triclinic Ag₂CaSrO₄ [No. 2] was studied in rSCAN, where its effective mass of electrons equals 0.36 m0. Within r2SCAN meta-GGA, triclinic Ag₂B₂TeSe₃ [No. 1] is found to have an effective mass of electrons of 0.34 m0. monoclinic ordered Cs₀.₄Li₀.₆At [No. 12] was studied in GGA-PBEsol, where its effective mass of electrons equals 0.24 m0. Within r2SCAN+rVV10, Sr3Pb5O8 [Cm] is found to have an effective mass of electrons of 0.38 m0. orthorhombic TiMg₂GeN₄ [No. 31] was studied in AM05, where its effective mass of electrons equals 1.16 m0. rhombohedral InTlSrBaI₆ [No. 146] was studied in r2SCAN meta-GGA (remark: doubtful), where its effective mass of electrons equals 1.08 m0. rhombohedral NaK₂Cs₃P₃H₃ [No. 146] was studied in mTASK, where its effective mass of electrons equals 0.62 m0. Within r2SCAN+D3(BJ)-ATM, monoclinic TiZr₃S₄Se₄ [No. 8] (remark: doubtful) is found to have an effective mass of electrons of 0.81 m0.